{"formula": "Y2TaNbSi2", "sg": "P-4m2", "case": "neutral H interstitial, 24-atom cell", "xc": "HSE12", "density of states within about 0.4 eV of the Fermi energy [states/eV per atom]": 0.510}